DFT results

r2SCAN meta-GGA predicts that AgCr4MnSe8 (I-4m2) has a DOS near EF (about ±0.4 eV) of 0.263 states/eV per atom, a spin polarization near the Fermi level of 68.15 % and a maximum site-projected spin moment of 4.297 μ_B.
DFT-LDA predicts that VCr5(0 1 0) (#65) (12.0 Å thick film) has a vacuum work function of 4.45 eV.
PBEsol+DMFT predicts that RuCo5 (#164) has a highest long-lived on-site d-electron moment in the paramagnetic (PM) phase of 0.769 μ_B and a maximum instantaneous local moment of a d shell of 1.630 μ_B.
MACE-MPA-0 (machine-learned potential) predicts that a neutral P vacancy (5-fold site) in La3Cu4P4O2 (I4/mmm) (26-atom cell, from the pure elements) has an E_f of 1.35 eV.